compound; symmetry; method; ratio of absorption cross-section to particle volume for a small sphere suspended in water at wavelengths of 400 to 700 nm [μm²/μm³]; ratio of absorption cross-section to particle volume for a small sphere suspended in water at wavelengths of 700 to 1350 nm [μm²/μm³]
V4C2AsS; P-6m2; r2SCAN meta-GGA; 17; 5.2
URh₂Si₂; I4/mmm; r2SCAN meta-GGA; 17; 3.8
ScRh₄; I4/m; r2SCAN meta-GGA; 7.8; 2.3
ZrNi₄Zn₃; Pmma; r2SCAN meta-GGA; 14; 4.9
Ag₂AsSe₂S; Cmc2₁; r²SCAN+rVV10; 5.5; 8.1
Ti₅Sn₃S; P6₃/mcm; r2SCAN meta-GGA; 14; 5.5
NbCu₂; P6/mmm; r2SCAN meta-GGA; 12; 2.8
IrZn; P6̄m2; r2SCAN meta-GGA; 14; 7.0
Ca₂Au₇Ga₂; C2/m; r2SCAN meta-GGA; 28; 3.9
U₃Fe₂Si₇; Cmmm; r2SCAN meta-GGA; 12; 3.9
CaHf₂ZrN₄; Imma; r2SCAN meta-GGA; 37; 8.0
Y₃PbC; Pm3̄m; r2SCAN meta-GGA; 15; 4.7
V2IrSi2; P4/mbm; r2SCAN meta-GGA; 11; 3.2
TaW₆Mo₅; Immm; r2SCAN meta-GGA; 10; 4.5
MnPtCr2O8; Cmmm; r²SCAN+U; 6.2; 9.1
V₆IrAl; Pm3̄; r2SCAN meta-GGA; 11; 2.9